First-principles data

Crystal, Space group, Method, Remark, Result, expt.
tetragonal MnRu4Al5, "P4/mmm, #123", DFT-r2SCAN, -, DOS at the Fermi level 0.61 per eV per atom, -
CsYCr2O8, P-3m1, DFT-r2SCAN, -, Cr-site Vzz -0.41 ×10²¹ V/m²; Cr-site field-gradient asymmetry parameter 0.00; magnitude of e²qQ/h at the Cr site 1.49 MHz; highest-frequency Cr NQR line 0.747 MHz, -
monoclinic Rb3HoEr2O6, "C2/m, #12", DFT-HSE06, 4f levels left out, theoretical lowest direct bandgap 5.22 eV, -
selenate jarosite KFe3(SeO4)2(OH)6, -, r2SCAN+U, -, average Bader volume of K 17.7 Å3; average Bader volume of Fe 7.6 Å3; average Bader volume of H 1.9 Å3; average Bader volume of Se 8.3 Å3; average Bader volume of O 15.0 Å3, -
monoclinic ordered Hf0.5Zr0.5Se3, "Pm, #6", r2SCAN+rVV10, -, average Bader charge of Hf 2.04 e; average Bader charge of Zr 1.96 e; average Bader charge of Se -0.67 e, -
monoclinic H4B2O4, "P21/c, #14", DFT-HSE06, -, theoretical band gap Eg 6.31 eV, -
orthorhombic Zr6Zn2In, "Immm, #71", DFT-r2SCAN, -, number of electrons in occupied 5p states per In atom 2.7; occupied In 5p band center relative to the Fermi level -2.11 eV, -
monoclinic Ac(OH)2Cl, "P21/m, #11", DFT-r2SCAN, -, hull distance 0.0 meV per atom; cohesive energy (E_coh) 4.87 eV per atom; density ρ 5.61 g/cc; formation enthalpy with spin-orbit coupling -2.342 eV per atom, -
monoclinic Y4ZnPTe2, "P2/m, #10", r2SCAN+rVV10, -, average Bader charge of Y 1.68 e; average Bader charge of Zn -1.83 e; average Bader charge of P -2.03 e; average Bader charge of Te -1.44 e, -
orthorhombic DyAl, "Pbcm, #57", DFT-r2SCAN, -, nearest-neighbour spacing d(Al–Al) 2.71 Å; minimum dysprosium–aluminum bond distance d_min 3.05 Å, -
monoclinic AgMgCl4, "P21/c, #14", r2SCAN+rVV10 shifted to the HSE06 gap, -, n(0) 2.23; optical dielectric constant 4.97; real refractive index (589 nm) 1.68; static electronic birefringence 0.302; birefringence at 589 nm 0.522; photon energy at which the direct absorption coefficient reaches 1 μm⁻¹ 1.53 eV, -
Ba2Au2P, C2/m, r2SCAN+rVV10, -, minimum gold–phosphorus bond distance d_min 2.49 Å; nearest-neighbour spacing d(Au–Au) 2.82 Å; minimum barium–phosphorus bond distance d_min 3.26 Å; minimum barium–gold bond distance d_min 3.28 Å, -
copper metaborate CuB2O4, -, DFT-r2SCAN, -, Weiss temperature -10 K, -
Th2Ni17-type Lu2Co17, -, DFT-r2SCAN, -, magnetization M 1.50 μB per atom, saturation moment per atom 1.44 μB
N2O3, P212121, r2SCAN+rVV10, -, DOS effective mass md* of the conduction band 10 m_0; effective density of states for electrons at room temperature 8.5e+20 per cm³; E_CB2 − E_CB1 0.00 eV; effective mass of a hole (m*h) 5.6 m_0; hole density-of-states effective mass 9.1 m_0; valence band effective density of states Nv at room temperature 6.9e+20 per cm³, -
Pt3In2As, Cmcm, DFT-r2SCAN, -, number of electrons in occupied 4s states per As atom 1.7; occupied As 4s band center relative to the Fermi level -11.89 eV; number of electrons in occupied 4p states per As atom 3.4; occupied As 4p band center relative to the Fermi level -4.73 eV, -
Ba2Sr3Si7, P-62m, DFT-r2SCAN, -, maximum ρλ over the transport axes 302 ×10⁻¹⁶ Ω m², -
trigonal Y2RuZn6, "P-3m1, #164", DFT-r2SCAN, -, elastic stiffness C11 140 GPa; elastic stiffness C12 64.5 GPa; elastic stiffness C13 77.6 GPa; elastic stiffness C33 139 GPa; elastic stiffness C44 41.8 GPa; elastic stiffness C14 36.2 GPa, -
Nb6NiSn2, P-62m, DFT-r2SCAN, -, average Bader charge of Nb 0.61 e; average Bader charge of Ni -1.48 e; average Bader charge of Sn -1.09 e, -
ZnCo3F8, C222, r2SCAN+U, -, band-gap shift per unit pressure 20.4 meV/GPa; theoretical band gap volume deformation potential -1.16 eV; theoretical derivative of the smallest direct gap with respect to ln V -0.85 eV; slope of ln(magnetic moment) vs. ln(volume) 0.03; inverse volume compressibility 56.9 GPa, -
Tl3InSn3S8, R-3m, r2SCAN+rVV10, -, heat of formation -0.52 eV per atom, -
monoclinic Sr2(CN2)Cl2, "C2/m, #12", DFT-r2SCAN, -, "Pugh's ratio B/G 2.45; longitudinal sound velocity vL 4.73 km s⁻¹; S-wave velocity VS 2.43 km s⁻¹; mean sound velocity vm 2.72 km s⁻¹; Debye temperature 293 K; κph,min 0.70 W/mK", -
monoclinic Li2HPO3·H2O, "P21/c, #14", r2SCAN+rVV10, -, theoretical lowest direct bandgap 6.82 eV, -
MnIn2SbO8, Cmmm, r2SCAN+U, -, "unsigned on-site spin magnetic moment (Mn, w/ SOC) 2.58 Bohr magnetons; spin contribution to the total magnetic moment with SOC 2.00 μB per formula unit", -